Computed values

reaction Rh(acac)(cod)* → Rh(CH3C(O)CHC(CH2)O)(cod)* + H* on Rh(211) precovered with 7.9 O per nm², 1.78 nm² cell, acac: acetylacetonate, cod: 1,5-cyclooctadiene | optB88-vdW//rev-vdW-DF2 (remark: the same calculation in rev-vdW-DF2 missed its lab check on clean surfaces' barriers; the surface itself rearranges) | activation barrier from the adsorbed reactant 1.47 eV
SiH₃N(CH₃)₂(ads) → N(CH₃)₂(ads) + SiH₃(ads) on NbSi₂(101̄2) (Si termination, Nb precoverage 16.9 nm⁻²), cell cross-section 1.53 nm^2 | RPBE//rev-vdW-DF2 (remark: the surface itself rearranges; the layer rearranges into a lower form than its reference; an adsorbed state may be short-lived; it may split as it lands; counts from the reactant's rearranged layer; the layer is metastable; only an estimate, as no saddle converged) | activation barrier from the adsorbed reactant 0.51 eV
step CO₂* → CO* + O* on CO-precovered NiSi(111) (Ni/Si termination, 8.6 CO nm⁻²), cell cross-section 1.16 nm^2 | optB88-vdW//rev-vdW-DF2 (remark: the same calculation in rev-vdW-DF2 missed its lab check on clean surfaces' barriers; the layer rearranges into a higher form than its reference, and a lower one may exist) | activation barrier from the adsorbed reactant 0.34 eV
dissociation of adsorbed AlH(CH₃)₂ into Al(CH₃)₂* and H* on Al-terminated Al₃Ta(110) bearing 8.6 CH₃ per nm², cell cross-section 1.4 nm^2 | r²SCAN+rVV10//rev-vdW-DF2 (remark: the same calculation in rev-vdW-DF2 missed its lab check on clean surfaces' barriers; an adsorbed state may be short-lived; the layer has a lower arrangement that the search missed; the layer rearranges into a higher form than its reference, and a lower one may exist) | activation barrier from the adsorbed reactant 1.30 eV
1,3-CHD* → cyclo[CH₂CHCHCHCHCH]* + H* on the Pt(111) surface, chd: 1,3-cyclohexadiene | optB88-vdW//rev-vdW-DF2 (remark: the same calculation in rev-vdW-DF2 missed its lab check) | activation barrier from the adsorbed reactant 0.75 eV | energy of the transition state relative to the gas-phase reactant -1.57 eV
surface reaction AlI₃(ads) → AlI₂(ads) + I(ads) on Al/Ni-terminated NiAl(110) initially covered with 7.5 Cl adatoms per nm², cell cross-section 0.94 nm^2 | r²SCAN+rVV10//rev-vdW-DF2 (remark: the same calculation in rev-vdW-DF2 missed its lab check on clean surfaces' barriers; it may split as it lands; the saddle has no imaginary mode on a rigid slab) | activation barrier from the adsorbed reactant 0.43 eV
bond-breaking step (CH₃)₂NNH₂* → CH₃N(CH₂)NH₂* + H* on fluorine-precovered molybdenum (110), 10.7 F nm⁻², cell cross-section 1.12 nm^2 | optB88-vdW//rev-vdW-DF2 (remark: the same calculation in rev-vdW-DF2 missed its lab check on clean surfaces' barriers; the layer rearranges into a higher form than its reference, and a lower one may exist; the layer has a lower arrangement that the search missed; the barrier may be too high, as the path starts above the reactants' lowest state) | activation barrier from the adsorbed reactant 0.90 eV
Ir(acac)(CO)₂* → Ir(acac)(CO)* + CO* step on iridium (111) bearing 15.5 Zn per nm², 1.61 nm² cell, acac: acetylacetonate | r²SCAN+rVV10//rev-vdW-DF2 (remark: the same calculation in rev-vdW-DF2 missed its lab check on clean surfaces' barriers) | activation barrier from the adsorbed reactant 1.04 eV | energy of the transition state relative to the gas-phase reactant -0.10 eV
surface reaction CH₃CH(CH₂)CH₃_ads → CH₃C(CH₂)CH₃_ads + H_ads on RuAl(110), Al/Ru termination | optB88-vdW//rev-vdW-DF2 (remark: the same calculation in rev-vdW-DF2 missed its lab check) | activation barrier from the adsorbed reactant 0.11 eV
TiSi(210) surface reaction CH₃CH₂CH₂CH₂* → CH₃CH₂CH₂CH* + H* (Si-terminated slab, cell edges b < c < a) | rev-vdW-DF2 (remark: this method missed its lab check; the barrier may be too low, as DFT didn't follow the whole path) | activation barrier from the adsorbed reactant 0.69 eV
H transfer from adsorbed SiH₄ to the Si/Ti-terminated C54-TiSi₂(131) surface (unit cell with a < b < c) to give SiH₃* and H* | r²SCAN+rVV10//rev-vdW-DF2 (remark: the same calculation in rev-vdW-DF2 missed its lab check) | activation barrier from the adsorbed reactant 0.09 eV | energy of the transition state relative to the gas-phase reactant -1.10 eV
MoCl* → Mo* + Cl* on Si-terminated Mo₃Si(110) with 5.9 O/nm² precoverage, cell cross-section 1.35 nm^2 | r²SCAN+rVV10//rev-vdW-DF2 (remark: the same calculation in rev-vdW-DF2 missed its lab check on clean surfaces' barriers; the barrier may be too high, as the path starts above the reactants' lowest state; the layer rearranges into a higher form than its reference, and a lower one may exist) | activation barrier from the adsorbed reactant 1.18 eV | energy of the transition state less that on the clean surface, both relative to the gas -0.18 eV
elementary step Al(CH₃)₃Cl* → Al(CH₃)₂Cl* + CH₃* over Al/Cu-terminated η2-CuAl(001) with lattice axes ordered b < c < a | rev-vdW-DF2 (remark: this method missed its lab check; further bonds break past the saddle) | activation barrier from the adsorbed reactant 0.10 eV
surface reaction Ta(CH₃O)(NH₂)(a) → Ta(CH₃O)(NH)(a) + H(a) on the N termination of ε-TaN(101̄1) | optB88-vdW//rev-vdW-DF2 (remark: the same calculation in rev-vdW-DF2 missed its lab check; the barrier may be too low, as DFT didn't follow the whole path) | activation barrier from the adsorbed reactant 0.89 eV
the reaction AlH2(acac)* → AlH(acac)* + H* on Al/Cu-terminated θ-CuAl2(101), acac: acetylacetonate | RPBE//rev-vdW-DF2 (remark: the surface itself rearranges) | activation barrier from the adsorbed reactant 0.09 eV | energy of the transition state relative to the gas-phase reactant 0.18 eV
surface decomposition of SiCl₃OH* to SiCl₂OH* + Cl* on the Si termination of Mo₅Si₃(110) | r²SCAN+rVV10//rev-vdW-DF2 (remark: the same calculation in rev-vdW-DF2 missed its lab check) | activation barrier from the adsorbed reactant 0.68 eV | energy of the transition state relative to the gas-phase reactant 0.18 eV
reaction ScCp3* → Sc(cyclo[CCHCHCHCH])Cp2* + H* on Al/Sc-terminated Al3Sc(111) precovered with 2.5 CH3CH(CH2)CH3 per nm², cell cross-section 2.03 nm^2 | rev-vdW-DF2 (remark: this method missed its lab check on clean surfaces' barriers) | activation barrier from the adsorbed reactant 0.49 eV | energy of the transition state less that on the clean surface, both relative to the gas -0.60 eV
cyclo[CH(O)CHCHCHCHCH]* + * → cyclo[CCHCH(O)CHCHCH]* + H* over W(110) | rev-vdW-DF2 (remark: this method missed its lab check) | activation barrier from the adsorbed reactant 0.62 eV
HfSi(210) surface reaction SiBr₃Cl* → SiBr₃* + Cl* (Si-terminated slab, cell edges b < c < a) | rev-vdW-DF2 (remark: this method missed its lab check; the path may rise further; only an estimate, as no saddle converged; further bonds break past the saddle) | activation barrier from the adsorbed reactant 0.00 eV | energy of the transition state relative to the gas-phase reactant -0.88 eV
surface reaction CHCHN_ads → C₂H₂_ads + N_ads on CoSi₂(110), Co/Si termination | r²SCAN+rVV10//rev-vdW-DF2 (remark: the same calculation in rev-vdW-DF2 missed its lab check) | activation barrier from the adsorbed reactant 1.36 eV
the reaction SiH4* → SiH3* + H* on Ni-terminated δ-Ni2Si(100) (axes b < a < c) precovered with 5.7 Cl per nm², 1.05 nm² cell | RPBE//rev-vdW-DF2 | activation barrier from the adsorbed reactant 0.47 eV | reverse activation barrier from the separately adsorbed products 0.56 eV | energy of the transition state relative to the gas-phase reactant -0.16 eV | energy of the transition state less that on the clean surface, both relative to the gas 0.92 eV
reaction SiH3CH3* → CH3* + SiH3* on Co/Si-terminated CoSi(100) precovered with 1.9 (EtCp) per nm², cell cross-section 1.56 nm^2 | RPBE//rev-vdW-DF2 (remark: it may split as it lands) | activation barrier from the adsorbed reactant 0.99 eV
the reaction Mo(PF3)* → Mo* + PF3* on Si-terminated hexagonal MoSi2(10-11) | rev-vdW-DF2 (remark: this method missed its lab check; only an estimate, as no saddle converged) | activation barrier from the adsorbed reactant 1.17 eV
surface reaction HfH(NH₂)Cl₂_ads → HfH(NH₂)Cl_ads + Cl_ads on HfN(100), Hf/N termination | r²SCAN+rVV10//rev-vdW-DF2 (remark: the same calculation in rev-vdW-DF2 missed its lab check) | activation barrier from the adsorbed reactant 0.92 eV
surface reaction SiCl₂F_ads → SiCl₂_ads + F_ads on Ti₅Si₃(0001), Si/Ti termination | r²SCAN+rVV10//rev-vdW-DF2 (remark: the same calculation in rev-vdW-DF2 missed its lab check; run without spin, with rev-vdW-DF2's change with spin added; the program warned about an electronic state; the barrier may be too low, as DFT didn't follow the whole path) | activation barrier from the adsorbed reactant 0.86 eV
reaction AlH3(N(CH3)3)* → AlH2(N(CH3)3)* + H* on Ru(0001) precovered with 2.5 acac per nm², 1.59 nm² cell, acac: acetylacetonate | optB88-vdW//rev-vdW-DF2 (remark: the same calculation in rev-vdW-DF2 missed its lab check on clean surfaces' barriers) | activation barrier from the adsorbed reactant 0.18 eV | energy of the transition state relative to the gas-phase reactant -3.11 eV
reaction Al(MeCp)I2* → Al(MeCp)I* + I* on Al-terminated D023-ZrAl3(110) | RPBE//rev-vdW-DF2 | activation barrier from the adsorbed reactant 0.08 eV | energy of the transition state relative to the gas-phase reactant -0.92 eV
the reaction Ti(HN(CH3)2)(N(CH3)2)2Cp(NH)* → Ti(N(CH3)2)2Cp(NH)* + HN(CH3)2* on N/Ti-terminated TiN(100) | RPBE//rev-vdW-DF2 (remark: only an estimate, as no saddle converged; the top lies below the separated reactants or products) | activation barrier from the adsorbed reactant -0.20 eV